Calculated properties

[GFN1-xTB (tight binding)] Co3NiSi8 (R-3m), -1% uniaxial strain along [11-20]: energy relative to the unstrained structure = 0.477 meV/atom, σ (uniaxial, tension positive) = -1.097 GPa
[GGA-PBEsol] Nb₂CN (R-3m, rhombohedral), (0001)-plane biaxial strain: -2.25% (remark: doubtful): energy relative to the unstrained structure = 18.61 meV/atom
[PET-OMat-S (machine-learned potential)] Pb₃S₂Se (I4/mmm, tetragonal), (001)-plane biaxial strain: -0.5%: energy relative to the unstrained structure = 0.576 meV/atom, average in-plane stress (σ_xx + σ_yy)/2 (tensile > 0) = -0.663 GPa
[GFN1-xTB (tight binding)] LiAg₇ (Fm-3m, cubic), uniaxial ε_[110] = +1.6%, ε_⊥ = 0: energy relative to the unstrained structure = 1.770 meV/atom, σ (uniaxial, tension positive) = 1.838 GPa
[PET-OMAD-S (machine-learned potential)] Sn₂Si₄C₅Ge (Cm, monoclinic), shear strain of +4.5% between the [010] and [100] directions: energy relative to the unstrained structure = 7.336 meV/atom, tangential stress = 3.862 GPa
[DFT-LDA] tungsten(IV) sulfide (WS₂) (P6₃/mmc, hexagonal), -3% biaxial strain parallel to (0001), zero out-of-plane strain: energy relative to the unstrained structure = 33.68 meV/atom, average in-plane stress (σ_xx + σ_yy)/2 (tensile > 0) = -10.96 GPa
[PET-OMat-S (machine-learned potential)] In₃Ga₃Al₂As₈ (P3m1, trigonal), +2.4% biaxial strain parallel to (0001), zero out-of-plane strain: energy relative to the unstrained structure = 11.90 meV/atom, average in-plane stress (σ_xx + σ_yy)/2 (tensile > 0) = 2.907 GPa
[MACE-MPA-0+D3(BJ) (machine-learned potential)] ScAlN₂ (C2/m, monoclinic), (010)-plane biaxial strain: -0.8%: energy relative to the unstrained structure = 2.020 meV/atom, average in-plane stress (σ_xx + σ_yy)/2 (tensile > 0) = -4.154 GPa
[GGA-PBEsol] La₂ScAlO₆ (I4/m, tetragonal), (001)-plane biaxial strain: +2%: energy relative to the unstrained structure = 8.587 meV/atom, average in-plane stress (σ_xx + σ_yy)/2 (tensile > 0) = 5.846 GPa
[GGA-PBEsol] La₂PbSnO₆ (R-3, rhombohedral), (0001)-plane biaxial strain: +1%: energy relative to the unstrained structure = 2.438 meV/atom, average in-plane stress (σ_xx + σ_yy)/2 (tensile > 0) = 2.662 GPa
[GGA-PBE] zinc-blende InSb (F-43m), -0.5% uniaxial strain along [001]: energy relative to the unstrained structure = 0.080 meV/atom, σ (uniaxial, tension positive) = -0.153 GPa
[GGA-PBE] Cd₂ZnSeTe₂ (P3m1, trigonal), (10-10)-plane biaxial strain: -0.8% (remark: doubtful: it includes the strain energy of another functional's geometry): energy relative to the unstrained structure = 4.219 meV/atom
[GGA-PBEsol] D019 Ti3Ga (P63/mmc), +1.5% biaxial strain in the (0001) plane, other dimensions held: energy relative to the unstrained structure = 6.359 meV/atom, average in-plane stress (σ_xx + σ_yy)/2 (tensile > 0) = 4.142 GPa
[PET-MAD-S 1.6 (machine-learned potential)] Pt2Si3 (P63/mmc), +0.8% biaxial strain in the (0001) plane: energy relative to the unstrained structure = 1.630 meV/atom, average in-plane stress (σ_xx + σ_yy)/2 (tensile > 0) = 2.017 GPa
[GGA-PBE] C15 TaV₂, +0.75% [001] uniaxial strain: energy relative to the unstrained structure = 0.286 meV/atom, σ (uniaxial, tension positive) = 0.939 GPa
[GGA-PBE] Sn₂ZrTiO₆ (Pmm2, orthorhombic), +3% [001] uniaxial strain: energy relative to the unstrained structure = 0.957 meV/atom, σ (uniaxial, tension positive) = 0.692 GPa